Calculated properties

Crystal  System  Functional  Remark  Result
orthorhombic ZrPbO$_3$  Cd atom occupying a Pb lattice site, Wyckoff position 4h, coordinated by 8 O at 2.73 Å on average  HSE06  -  most positive thermodynamically stable charge state 2 e; lowest stable charge state -2 e
amorphous 1:1:4 indium-gallium-zinc oxide  Ga atom (neighbours O at 1.88, 1.91, 1.92 and 2.04 Å; H at 1.74 Å; nearest metal Zn at 2.90 Å; 1.74 Å from the defect) at an O vacancy holding one H (charge +1; as H on metal; the missing O was bonded to 1 In, 1 Ga and 2 Zn; nearest metals Ga at 1.9 Å, Zn at 2.0 Å, In at 2.5 Å, Zn at 2.6 Å and Zn at 3.3 Å)  HSE06 ΔSCF on r2SCAN geometries  not checked against measurements; a learned potential made the glass; without the cell's charged background, about 0.2 eV higher per unit of positive charge  core-electron binding energy shift ΔCEBE of Ga 2p from the Ga mean in the defect-free film 0.34 eV